Calculated properties

Crystal  Theory  Remark  Result
C diffusion along the Σ11 (332)[1-10] symmetric tilt grain boundary in bcc Mo  r²SCAN  this method missed its lab check  C interstitial migration barrier along [11̄0] 2.16 eV; C interstitial migration barrier along [113̄] 1.19 eV
diffusion of C along the Σ9 (114)[11̄0] symmetric tilt grain boundary of fcc Cu  RPBE  the same calculation in r2SCAN missed its lab check  C interstitial migration barrier along [11̄0] 0.65 eV; C interstitial migration barrier along [221̄] 1.23 eV